Computed values

| compound | symmetry | case | theory | remark | E_surf [J/m²] |
|---|---|---|---|---|---|
| BaNiCu2 | R-3m | (11-20) surface, 8.3 Å film | BLYP | doubtful: it includes the strain energy of another functional's geometry | 0.81 |
| CaAu2In2(100) | I4/mmm | 6.5 Å film | r2SCAN+D3(BJ)-ATM | - | 0.88 |